Computed values

- reaction Ti(CH3)2Cp2* → Ti(cyclo[CCHCHCHCH])(CH3)2(Cp)* + H* on Si-terminated C54-TiSi2(111) precovered with 17.6 Ti per nm², periodic surface cell of 1.82 square nanometres: RPBE//rev-vdW-DF2 (remark: the program warned about an electronic state; the barrier may be too low, as DFT didn't follow the whole path) energy of the transition state relative to the gas-phase reactant -0.63 eV